Within DFT-r2SCAN, La₂SnF₈ [#166] is found to have a shear elastic modulus of 31 GPa and a Young's modulus E of 85 GPa.

Within DFT-r2SCAN, scheelite-type SrMoO4 [I41/a] is found to have an average surface energy of the equilibrium crystal shape of 0.60 J m-2, a relative area of the most exposed facet family in the Wulff construction of 51 %, a degree of flatness of the equilibrium particle shape of 1.18, an elongation of the equilibrium crystal shape of 1, a sphericity of the Wulff shape of 0.93 and a 5 nm particle formation energy of -2.701 eV per atom.